First-principles data

| Formula | Symmetry | Theory | Remark | Magnetization M [Bohr magnetons per atom] |
|---|---|---|---|---|
| Rh3Te4 | C2/m | r²SCAN+rVV10 | - | 0.00 |
| Ac2InTe | Fm-3m | r²SCAN+rVV10 | - | 0.00 |
| Dy3CrO6 | R-3 | DFT (r2SCAN) | 4f moments left out; the magnetic order is undecided | 0.00 |
| Cu8Ga7MoO16 | P1 | r²SCANh | the magnetic order is undecided | 0.09 |
| C16Si15Ta | Cm | DFT (r2SCAN) | - | 0.00 |
| CsDyBeTe3 | Cmcm | hybrid DFT (HSE06) | 4f moments left out | 0.00 |
| InLuPd | P-62m | DFT (r2SCAN) | - | 0.00 |
| Ga4Y3 | Immm | DFT (r2SCAN) | the magnetic order is undecided | 0.10 |
| Ca3Zr2O7 | Cmc21 | DFT (r2SCAN) | - | 0.00 |
| Ag16CdBe7Ge8S32 | I-4 | r²SCANh | - | 0.00 |
| K6PdSi2 | R-3m | DFT (r2SCAN) | - | 0.00 |
| Cd16FeN32Si15 | P1 | DFT (r2SCAN) | the magnetic order is undecided | 0.06 |